Computed values

crystal	space group	method	result
cubic Ag₄SO₄	F4̄3m	r²SCAN+D4	net spin moment 0.00 μB per atom
La3Mg	P4/mmm	PBE	modulus of elasticity in shear 18 GPa; modulus of elasticity 44 GPa
triclinic TcVLiO₅	P1̄	r²SCAN+U	ρ 4.07 g/cm^3; formation energy with respect to competing phases 21 meV atom⁻¹
Na3(CO3)F	R-3c	r²SCAN	theoretical direct gap Eg^dir 5.14 eV
tetragonal Al₈Fe₄Na	I4/mmm	r²SCAN	heat of formation -0.19 eV/atom
monoclinic Na₂N₃F	C2/m	HSE06	theoretical direct gap Eg^dir 5.39 eV
RbI3	Pnma	r²SCAN+rVV10	ρ 4.52 g/cm^3; formation energy with respect to competing phases -19 meV atom⁻¹; cohesive energy (E_coh) 2.20 eV/atom
cubic LuO (lutetium monoxide)	Fm3̄m	HSE06	theoretical band gap 0.00 eV